DFT results

PET-OMAD-S (machine-learned potential) predicts that TaRuGe in P-6m2 has a shear modulus (VRH average) of 75.35 GPa, a polycrystalline Young's modulus (Hill) of 202.9 GPa, an elastic constant C11 of 360.6 GPa, an elastic constant C12 of 214.0 GPa, an elastic constant C13 of 120.2 GPa and an elastic constant C33 of 361.8 GPa.
PET-OMAD-S (machine-learned potential) gives Y3Sc3Al2N8 in R3m a shear modulus (VRH average) of 120.6 GPa, a polycrystalline Young's modulus (Hill) of 298.8 GPa, an elastic constant C11 of 358.3 GPa, an elastic constant C12 of 124.5 GPa, an elastic constant C13 of 87.80 GPa and an elastic constant C33 of 402.3 GPa.
PET-MAD-S 1.6 (machine-learned potential) predicts that In3AlP2Sb2 in Pm has a shear modulus (VRH average) of 25.49 GPa, a polycrystalline Young's modulus (Hill) of 66.04 GPa, a highest Γ-point phonon frequency of the simulation cell of 401.8 cm⁻¹, an energy relative to the Fmm2 ordering of 12.21 meV per atom, a Voigt-Reuss-Hill Poisson ratio ν_VRH of 0.295 and a Vickers hardness (empirical model) of 3.849 GPa.
HSE06 predicts that Li4NiN2 in Immm (remark: not the ground state) has a shear modulus (VRH average) of 27.09 GPa, a polycrystalline Young's modulus (Hill) of 69.43 GPa, a maximum local spin moment of 1.355 Bohr magnetons, a Voigt-Reuss-Hill Poisson ratio ν_VRH of 0.281, a polycrystalline longitudinal elastic wave velocity v_l of 6.378 km/s and a transverse elastic wave velocity in the polycrystal of 3.518 km/s.
MACE-MPA-0 (machine-learned potential) gives MgCd2Sc6Ga3 in C2/m a shear modulus (VRH average) of 31.50 GPa, a polycrystalline Young's modulus (Hill) of 80.42 GPa, a Voigt-Reuss-Hill Poisson ratio ν_VRH of 0.276, a polycrystalline longitudinal elastic wave velocity v_l of 4.567 km/s, a transverse elastic wave velocity in the polycrystal of 2.538 km/s and an elastic Debye temperature θ_D of 307.0 K.
MACE-MPA-0 (machine-learned potential) gives MgNi4Ga3 in R-3m a shear modulus (VRH average) of 40.88 GPa, a polycrystalline Young's modulus (Hill) of 111.4 GPa, an elastic constant C11 of 223.9 GPa, an elastic constant C12 of 104.4 GPa, an elastic constant C13 of 81.27 GPa and an elastic constant C33 of 233.9 GPa.
MACE-MPA-0 (machine-learned potential) gives Cs2PtBr6 in Fm-3m (on the lattice of Cs2NpBr6) a shear modulus (VRH average) of 4.20 GPa, a polycrystalline Young's modulus (Hill) of 10.09 GPa, an elastic constant C11 of 11.45 GPa, an elastic constant C12 of 2.71 GPa, an elastic constant C44 of 4.09 GPa and a Voigt-Reuss-Hill Poisson ratio ν_VRH of 0.201.
PET-MAD-S 1.6 (machine-learned potential) predicts that Zr5W2 in R-3m (remark: doubtful: the cells may differ in a second way, such as a distortion that only some of them made, so their differences needn't come from the stated change) has a shear modulus (VRH average) of 21.12 GPa, a polycrystalline Young's modulus (Hill) of 59.22 GPa, an elastic constant C11 of 142.7 GPa, an elastic constant C12 of 83.15 GPa, an elastic constant C13 of 64.59 GPa and an elastic constant C33 of 197.0 GPa.
PET-OMat-S (machine-learned potential) predicts that PbGe2Se3 in P21/m has a shear modulus (VRH average) of 9.19 GPa, a polycrystalline Young's modulus (Hill) of 23.49 GPa, a Voigt-Reuss-Hill Poisson ratio ν_VRH of 0.278, a polycrystalline longitudinal elastic wave velocity v_l of 2.229 km/s, a transverse elastic wave velocity in the polycrystal of 1.236 km/s and an elastic Debye temperature θ_D of 136.5 K.
MACE-MPA-0 (machine-learned potential) predicts that Mg3HfRh8 in P3m1 has a shear modulus (VRH average) of 40.42 GPa, a polycrystalline Young's modulus (Hill) of 111.2 GPa, an elastic constant C11 of 223.6 GPa, an elastic constant C12 of 115.1 GPa, an elastic constant C13 of 102.3 GPa and an elastic constant C33 of 255.8 GPa.
PET-MAD-S 1.6 (machine-learned potential) predicts that Y2AuZn in Fm-3m has a shear modulus (VRH average) of 30.35 GPa, a polycrystalline Young's modulus (Hill) of 80.13 GPa, an elastic constant C11 of 105.1 GPa, an elastic constant C12 of 58.83 GPa, an elastic constant C44 of 36.38 GPa and a Voigt-Reuss-Hill Poisson ratio ν_VRH of 0.320.
MACE-MPA-0 (machine-learned potential) predicts that W3Se4 in R-3 has a shear modulus (VRH average) of 16.38 GPa, a polycrystalline Young's modulus (Hill) of 41.07 GPa, an elastic constant C11 of 47.89 GPa, an elastic constant C12 of 11.90 GPa, an elastic constant C13 of 20.92 GPa and an elastic constant C33 of 48.25 GPa.
SevenNet-l3i5 (machine-learned potential) gives HfGeS4 in I41/a a shear modulus (VRH average) of 30.98 GPa, a polycrystalline Young's modulus (Hill) of 83.73 GPa, an elastic constant C11 of 147.5 GPa, an elastic constant C12 of 72.31 GPa, an elastic constant C13 of 69.58 GPa and an elastic constant C33 of 128.7 GPa.
PET-OMat-S (machine-learned potential) predicts that SnCdTeSe in P4/mmm has a shear modulus (VRH average) of 22.37 GPa, a polycrystalline Young's modulus (Hill) of 57.44 GPa, an elastic constant C11 of 67.18 GPa, an elastic constant C12 of 41.40 GPa, an elastic constant C13 of 18.90 GPa and an elastic constant C33 of 107.1 GPa.
SevenNet-0 (machine-learned potential) predicts that Zn3ScInSe6 in R3 has a shear modulus (VRH average) of 14.44 GPa, a polycrystalline Young's modulus (Hill) of 37.59 GPa, an elastic constant C11 of 56.51 GPa, an elastic constant C12 of 29.72 GPa, an elastic constant C13 of 17.09 GPa and an elastic constant C33 of 47.68 GPa.
MACE-MPA-0 (machine-learned potential) predicts that Y3Li4Ge4 in Immm has a shear modulus (VRH average) of 43.52 GPa, a polycrystalline Young's modulus (Hill) of 105.8 GPa, a Voigt-Reuss-Hill Poisson ratio ν_VRH of 0.216, a polycrystalline longitudinal elastic wave velocity v_l of 5.114 km/s, a transverse elastic wave velocity in the polycrystal of 3.079 km/s and an elastic Debye temperature θ_D of 378.3 K.